magnesium aluminum oxide spinel, interstitial Au atom by DFT-HSE06 => distance between Au and its nearest neighbor O in the +5 charge state 1.94 Å, distance between Au and its nearest neighbor O in the +4 charge state 1.97 Å, distance between Au and its nearest neighbor O in the +3 charge state 1.85 Å, distance between Au and its nearest neighbor O in the +2 charge state 1.86 Å, distance between Au and its nearest neighbor O in the +1 charge state 1.88 Å, distance between Au and its nearest neighbor O in the -1 charge state 2.23 Å
ceria (cerium(IV) oxide), interstitial Au atom by DFT-r2SCAN => distance between Au and its nearest neighbor O in the +5 charge state 2.06 Å, distance between Au and its nearest neighbor O in the +4 charge state 2.06 Å
tetragonal hafnium dioxide, interstitial Au atom by DFT-HSE06 (remark: this charge state isn't settled) => distance between Au and its nearest neighbor O in the +4 charge state 1.95 Å, distance between Au and its nearest neighbor O in the +3 charge state 1.94 Å, distance between Au and its nearest neighbor O in the +1 charge state 2.27 Å, distance between Au and its nearest neighbor O in the -1 charge state 2.50 Å, distance between Au and its nearest neighbor O in the -3 charge state 2.44 Å
orthorhombic lead zirconium oxide, Au-on-Zr substitution by DD-RSH-CAM (remark: this charge state isn't settled) => distance between Au and its nearest neighbor O in the -4 charge state 2.18 Å, Au displacement from the ideal lattice site, charge state -4 1.29 Å